Computed values

crystal & case & theory & remark & A_iso(¹⁷⁷Hf) [MHz] & ¹⁷⁷Hf dipolar HFC A_dip (A∥ = A_iso + 2A_dip) [MHz] \\
\hline
ferroelectric orthorhombic hafnium oxide & defect pair of a substitutional scandium impurity at the hafnium site and a substitutional tantalum impurity at the hafnium site, charge -1, spin 1/2, about C1 symmetry, nucleus: Hf with 7 O at 2.03 to 2.26 Å, 3.41 Å from the atom with the most spin & DD-PBE0 on HSE06 geometries & hardly checked against measurements for such a metal; the electron may be partly the host's own; the isotropic part lacks core polarization & 7.16 & -0.30 \\